Computed values

Compound & Symmetry & Case & Method & Remark & Result \\
\hline
reaction Ru(acac)3* → Ru(acac)2* + acac* on Al-terminated RuAl(100) precovered with 2.5 CH3 per nm² & - & 1.61 nm² cell, acac: acetylacetonate & rev-vdW-DF2 & this method missed its lab check on clean surfaces' barriers; the clean surface's value is doubtful; DFT didn't follow the whole path & difference in gas-referenced transition-state energy between the covered and clean surfaces (covered − clean) -0.55 eV \\
zircon-type ZrSiO4 & - & fluorine-for-oxygen substitution (F_O), charge 0, spin 1/2, about Cs symmetry, nucleus: O with 1 Si at 1.62 Å and 2 Zr at 2.12 to 2.19 Å, 2.12 Å from the atom with the most spin & r2SCAN on HSE06 geometries & this charge is never the stable one & ¹⁷O nuclear quadrupole coupling e²Qq/h -2.24 MHz; Voronoi spin population of the atom 0.031 electrons \\
initially bare Si(111), with adatoms and rest atoms (2×2), after adsorbing 2.6 F per nm² & - & 1.53 nm² cell & r2SCAN+rVV10 & a rebuilt layer, which a real surface needn't reach; from a provisional projection & ICOHP(F-Si), mean for added F bonded to 1 Si -7.94 eV; mean ICOBI per F–Si bond, added F with 1 Si neighbors 0.65 \\
the aqueous cleavage of the Si-O bond of SiF3-OAl(OH)3⁻ (a cluster model of a silicate of Al) by water (helped by H3PO4) & - & 3 further explicit waters, etchant at 1 mol/L, associative path & PBE0-D3(BJ)/SMD//B3LYP-D4 & this method missed its lab check; the vibrations don't confirm a saddle; the metal has fewer neighbors than in many solids, so may react far more easily than its film; the metal may hold too few waters; forms with a further bridge, which can be much lower, were left out & maximum Gibbs energy rise from the reactants or any minimum to a later transition state at 25 °C 53.9 kJ mol⁻¹; log10 k (Eyring, per bond, k in s⁻¹, 25 °C, 1 M etchant) 3.4 \\
antiparallel bilayer of H-WTe2 on HfS2 sliding from AbC AcA to AbC BaB stacking & - & sites lettered from the bottom, anions in capitals, strained to a common lattice & rev-vdW-DF2 & not checked against measurements & lattice constant a 3.572 angstrom \\
zinc-blende gallium antimonide & F-43m, no. 216 & calcium-for-gallium substitution (Ca_Ga) & r2SCAN+rVV10 & this charge state isn't settled & Bader charge on Ca for defect charge state q = +1 1.38 e \\
rhodium aluminide (RhAl) & Pm-3m, no. 221 & copper diffusing by the vacancy mechanism, on Rh's site, paired with a vacancy of Rh & r2SCAN meta-GGA & not checked against measurements; an upper bound; activation energies built on it missed their lab check & activation energy for migration in three dimensions 3.54 eV; E_saddle,max (solute hops) − E_min (solute–vacancy pair) 2.47 eV \\
amorphous In-Ga-Zn oxide (In:Ga:Zn = 3:2:1) & - & O atom (neighbours Ga at 1.88 Å (which has 4 O), Ga at 1.92 Å (4 O), In at 2.21 Å (5 O), In at 2.38 Å (5 O); 2.46 Å from the defect) at an O vacancy holding one H (charge +1; as H on metal; the missing O was bonded to 1 In, 2 Ga and 1 Zn; nearest metals Ga at 1.9 Å, In at 2.4 Å, Zn at 2.5 Å, Ga at 2.6 Å and Ga at 3.5 Å) & r2SCAN ΔSCF & not checked against measurements; a learned potential made the glass; without the cell's charged background, about 0.2 eV higher per unit of positive charge & O 1s core-level shift (CLS) from the mean O binding energy in the pristine film 1.31 eV \\
the reaction SiH2I2* → SiHI2* + H* on Si-terminated IrSi(011) (axes b < a < c) precovered with 5.1 F per nm² & - & 1.57 nm² cell & optB88-vdW//rev-vdW-DF2 & the same calculation in rev-vdW-DF2 missed its lab check on clean surfaces' barriers; the saddle is mainly another motion than the bond's breaking; the clean surface's value is doubtful & difference in gas-referenced transition-state energy between the covered and clean surfaces (covered − clean) -0.15 eV \\
O interstitial close to the Si(111)/SiO2 interface & - & 2.8 Å into the Si from interface 1, bonded to 2 Si at charge 0, Fermi level at the VBM of Si, against O2 molecules & HISS & one site in one model; not checked against measurements & ΔH_f (q = 0) -3.11 eV \\
amorphous oxide with a metal composition of In:Ga:Zn = 1:4:1 & - & Ga atom (bonded to 5 O; 3.43 Å from the defect) at an O vacancy (charge 0; the missing O was bonded to 1 In and 3 Ga; nearest metals Ga at 1.5 Å, Ga at 2.0 Å, Ga at 2.4 Å, In at 2.5 Å and Ga at 3.2 Å) & r2SCAN meta-GGA & such values missed their lab check; a learned potential made the glass; the sign means little, as η is near 1 & C_Q (e²qQ/h) of ⁷¹Ga -11.7 MHz; quadrupolar asymmetry 0.97 \\
W substituting for Si at the (101) twin boundary in MnP-type NiSi & - & 1.98 solute atoms per nm² & PBEsol + Landauer transport & the same calculation in r2SCAN missed its lab check on pure metals' clean boundaries; a lower structure may exist; may not be converged & ΔRA relative to the clean boundary 0.74 fΩ m²; AR 2.35 fΩ m²; R̄ 59.8 %; Landauer conductance per unit cross-sectional area 0.2544 ×10¹⁵ S/m² \\